| crystal | symmetry | system | theory | remark | highest Γ-point phonon frequency [cm^-1] |
|---|---|---|---|---|---|
| Sc3AsS2Se4 | Cm | +2.25% uniaxial strain along [010], other dimensions held | r2SCAN+D3(BJ) | without LO-TO splitting | 322 |
| V3Mo5 | P4/mmm | external pressure of 12 GPa | PET-OMat-S (machine-learned potential) | without LO-TO splitting | 317 |
| V5Mo2 | I4/mmm | - | PET-OMAD-S (machine-learned potential) | without LO-TO splitting | 284 |
| Ba2SnMnO6 | Fm-3m | - | PBEsol | not the ground state; without LO-TO splitting | 724 |